Zr2CO (space group R-3m, #166) by SevenNet-0 (machine-learned potential) → elastic stiffness coefficient c44 82.58 GPa, Poisson's ratio νH in the Hill approximation 0.319, longitudinal acoustic velocity (polycrystalline average) 6.668 km/s, transverse acoustic velocity vT in polycrystalline form 3.441 km/s, elastic-constant Debye temperature TD 491.1 K
ordered Sn0.1Si0.4Ge0.5 (space group Imm2, #44) by revPBE → theoretical energy band gap 0.5 eV